formula & symmetry & case & method & remark & result \\
\hline
ordered Al$_{0.75}$In$_{0.25}$Se & Pm$\bar{3}$m, no. 221 & -0.8% [110] uniaxial strain & TM & doubtful & density of states within about 0.2 eV of the Fermi level 0.470 states/eV per atom \\
In$_2$GaTe$_2$Se & P$\bar{3}$m1, no. 164 & +3% biaxial strain parallel to (11$\bar{2}$0), zero out-of-plane strain & HSE & doubtful & density of states within about 0.2 eV of the Fermi level 0.325 states/eV per atom \\
ordered Ge$_{1.5}$Si$_{1.5}$C & Pmm2, no. 25 & pressure: 1.5 GPa & GGA-PBEsol & - & density of states within about 0.2 eV of the Fermi level 0.075 states/eV per atom \\
Zr$_2$Si$_2$TeSe & P4mm, no. 99 & -2% biaxial strain parallel to (110) & LAK & - & density of states within about 0.2 eV of the Fermi level 0.113 states/eV per atom \\
1T-PdSe2 & P-3m1 & at 10 GPa & rev-vdW-DF2 & - & density of states within about 0.2 eV of the Fermi level 0.428 states/eV per atom; mean Fermi velocity 5.930 10⁵ m/s \\
AgCoB & P4/nmm, no. 129 & - & MS-PBEl & - & density of states within about 0.2 eV of the Fermi level 0.361 states/eV per atom \\
Zr$_7$Cr & Cmmm, no. 65 & at the lattice parameters of Ta$_7$Cr & GGA-PBEsol & - & density of states within about 0.2 eV of the Fermi level 1.208 states/eV per atom \\
InGa$_4$P$_2$Sb$_3$ & R3m, no. 160 & - & GGA-PBEsol & - & density of states within about 0.2 eV of the Fermi level 0.034 states/eV per atom; shear modulus (Hill average) 32.84 GPa; Young's modulus (Hill average) 83.03 GPa; elastic constant C11 106.5 GPa; elastic constant C12 37.43 GPa; elastic constant C13 29.93 GPa \\
MoCo & P4/mmm, no. 123 & - & GGA-PBEsol & - & density of states within about 0.2 eV of the Fermi level 0.638 states/eV per atom; mean Fermi velocity 5.316 10⁵ m/s \\
Ti$_5$Nb & P$\bar{6}$2m, no. 189 & - & HSE & - & density of states within about 0.2 eV of the Fermi level 0.955 states/eV per atom \\
TaPdTe3S & Cm & on the lattice of PtPdTe3S & BEEF-vdW & - & density of states within about 0.2 eV of the Fermi level 0.680 states/eV per atom \\
WAl$_5$ & R32, no. 155 & - & AM05 & - & density of states within about 0.2 eV of the Fermi level 0.264 states/eV per atom \\
Zn5AgSi & P4/mmm & - & GGA-PBEsol & - & density of states within about 0.2 eV of the Fermi level 0.235 states/eV per atom \\
Sn$_2$SSe$_2$Te & P3m1, no. 156 & - & HSE06+D3(BJ) & - & density of states within about 0.2 eV of the Fermi level 0.083 states/eV per atom \\
Ti$_4$CoP & I422, no. 97 & - & HSE & - & density of states within about 0.2 eV of the Fermi level 0.654 states/eV per atom \\
Nb3Mo3Al2 & R32 & on the lattice of W3Mo3Al2 & r²SCAN & - & density of states within about 0.2 eV of the Fermi level 0.848 states/eV per atom \\